{"compound": "process e⁻ + In(NH2)3 → In(NH2)2⁻ + NH2 (DEA, gas phase)", "method": "ωB97M-V//ωB97X-D3(BJ)", "remark": "not checked against measurements", "Eth (thermochemical, 0 K) [eV]": 1.27}